DFT results

bare Cu(111) surface, surface Cu atom (bonded to H and 9 Cu; level with the adsorbate-free surface's top heavy atom; one of 4 alike) beside reacted GeH2 (split into Ge (on Cu) and 2 × H (on Cu)), coverage = 1.14/nm2 by r2SCAN on r2SCAN+rVV10 geometries (remark: other products may be lower) => Bader charge of Cu (ground state) 0.07 e, Bader charge of Cu (with the core hole, counting its charge) 0.56 e